First-principles data

Task: estimate the G0W0@ωB97X-D3(BJ)//ωB97X-D3(BJ) result for gaseous CoCp(C4H6) (name: (butadiene)(cyclopentadienyl)cobalt) (remark: not checked against measurements).
Answer: binding energy of occupied level 19 (counted from the highest, with levels of like energy grouped) 18.0 eV, binding energy of occupied level 20 (counted from the highest, with levels of like energy grouped) 20.3 eV, binding energy of occupied level 21 (counted from the highest, with levels of like energy grouped) 22.5 eV, binding energy of occupied level 22 (counted from the highest, with levels of like energy grouped) 25.5 eV and binding energy of occupied level 23 (counted from the highest, with levels of like energy grouped) 27.1 eV

Q: What does harmonic transition-state theory on rev-vdW-DF2 give for the reaction Al(Me-amd)(CH3)* → Al(Me-amd)* + CH3* on Al-terminated NiAl(100) (Me-amd: N,N'-dimethylacetamidinate) (remark: this method missed its lab check on barriers; the barrier may be too low, as DFT didn't follow the whole path)?
A: The log10 of the forward rate constant in s⁻¹ (200 °C) is 1.6, the log10 of the forward rate constant in s⁻¹ (300 °C) is 3.4, the log10 of the forward rate constant in s⁻¹ (400 °C) is 4.7 and the log10 of the backward rate constant in s⁻¹ (300 °C, per site at unit coverages) is 3.0.

Task: estimate the HSE06 hybrid DFT result for F on O's site next to N on O's site in rutile GeO2 (P42/mnm) (charge +1, spin 1/2, about C2v symmetry, nucleus: F with 3 Ge at 2.01 to 2.07 Å, part of the defect, 2.46 Å from the atom with the most spin) (remark: in a test radical the isotropic part was over 25% off the all-electron value).
Answer: principal ¹⁹F hyperfine value (smallest in size) -26.2 MHz, principal ¹⁹F hyperfine value (middle in size) -33.7 MHz, principal ¹⁹F hyperfine value (largest in size) -38.8 MHz and core-polarization part of the isotropic ¹⁹F hyperfine coupling 2.50 MHz

Q: What does r2SCAN meta-GGA give for F_i in a supercell of m-HfO2(010) between TiN(001) electrode slabs with an added 3.7 O per nm² (depth in electrode 2.3 Å (from interface 1), sheet density 9.4×10¹³ cm⁻²) (remark: one site in one model; the defect moves or rebonds away from this site; not checked against measurements)?
A: The formation energy at the electrode's Fermi level (against F2 molecules) is 1.29 eV.

Q: What does PBEsol ΔSCF on r2SCAN geometries give for Si at the Al position paired with B at the Al position in aluminum nitride (charge -1, atom: N with 1 Si at 1.68 Å and 2 Al at 1.84 to 1.85 Å, 1.7 Å from the defect) (remark: such values missed their lab check)?
A: The core-level N 1s binding-energy shift (relative to the perfect crystal) is -1.12 eV.

Q: What does r2SCAN+rVV10 give for Pca2₁ Hf0.5Zr0.5O2 (epitaxially strained to the (011) plane of the polar phase at -2% biaxial strain, in its own lowest-energy orientation, single Hf16Zr16O64 SQS)?
A: The effective coordination number of Hf is 6.8, the mean bond length of Hf is 2.120 Å, the effective coordination number of Zr is 6.8, the mean bond length of Zr is 2.133 Å, the effective coordination number of O is 3.4 and the mean bond length of O is 2.125 Å.

Q: What does LAK on r2SCAN geometries give for an O atom (bonded to 1 In and 2 Ga; 2.57 Å from the defect) at an O vacancy holding one H (charge -1; as H on metal; the missing O was bonded to 2 In and 2 Ga; nearest metals In at 1.6 Å, In at 2.0 Å, Ga at 2.2 Å, Ga at 3.0 Å and Ga at 3.3 Å) in amorphous indium gallium oxide with an atomic In:Ga ratio of 2:1 (remark: such values missed their lab check; a learned potential made the glass; it may ionize in a larger cell; metals trap two of the electrons, and in HSE06 such forms are almost never as stable as charge +1; includes a lasting rearrangement of the glass)?
A: The quadrupole coupling C_Q of ¹⁷O is -4.63 MHz.

Task: estimate the r2SCAN+rVV10 result for the band of the O-H stretch of hydrogen-bonded OH bonded to Si (the 3rd highest in wavenumber of 3 such; one mode per cell) at the reacting site before the step O-H* + (O)2Hf(NEtMe)2* → (O)3Hf(NEtMe)* + HNEtMe (earlier: Hf(NEtMe)4 binds at O-H and loses NEtMe as HNEtMe, then the grafted group loses NEtMe as HNEtMe to another O-H) on amorphous SiO2 with 4.1 OH per nm² (1.5 nm² cell) (remark: such values missed their lab check in r2SCAN+rVV10; one small patch, and a learned potential made the glass; rough for a hydrogen-bonded group).
Answer: anharmonic wavenumber (Morse estimate) 3178 cm-1